Calculated properties

Ba2PdCuP2 (space group P-6m2)
functional: r²SCAN
remark: metallic, and in good metals electrons carry most of the heat
Wiedemann–Franz electronic thermal conductivity at 300 K: 23 W m⁻¹ K⁻¹
B/G: 1.88
longitudinal speed of sound: 4.46 km s⁻¹
v<sub>t</sub>: 2.49 km s⁻¹
v<sub>m</sub>: 2.77 km s⁻¹
Debye temperature T<sub>D</sub>: 286 K
minimum lattice thermal conductivity: 0.63 W m⁻¹ K⁻¹

WCoRu2 (space group P4/mmm)
functional: r²SCAN
N(E<sub>F</sub>) with SOC: 0.76 per eV per atom
E<sub>coh</sub> with spin-orbit coupling: 6.05 eV/atom

CaGeSiO5 (space group C2/c)
functional: r²SCAN
bulk elastic modulus: 157 GPa

lead vanadate fluorapatite (Pb<sub>5</sub>V<sub>3</sub>O<sub>12</sub>F)
functional: r²SCAN
E<sub>hull</sub>: 0.0 meV/atom
cohesive energy (E<sub>coh</sub>): 5.13 eV/atom
density: 6.95 g/cm^3
formation energy E<sub>f</sub> calculated with spin–orbit coupling (SOC): -2.041 eV/atom

K5AuO2Br2 (space group Pbam)
functional: r2SCAN+rVV10
DOS effective mass m<sub>d</sub>* of the conduction band: 0.92 m₀
N<sub>c</sub> at 300 K: 2.2e+19 cm⁻³
energy separation to the next conduction band: 0.26 eV
m<sub>h</sub>*: 6.0 m₀
hole DOS mass m<sub>dh</sub>: 13 m₀
valence-band effective DOS at 300 K: 1.1e+21 cm⁻³

HfCu5Zn7 (space group Imm2)
functional: r²SCAN
ρλ along the worst axis: 13.5 ×10⁻¹⁶ Ω m²

AgPdF4 (space group C2/m)
functional: HSE
calculated bandgap: 1.5 eV

Cs<sub>3</sub>RbAu<sub>2</sub>As<sub>2</sub> (space group Pm)
functional: r2SCAN + spin-orbit coupling
valence-band spin-splitting energy: 0.00 meV
VB spin-splitting coefficient α: 0.08 eV Å
CB spin splitting: 0.00 meV
spin-splitting coefficient α<sub>CB</sub>: 0.13 eV Å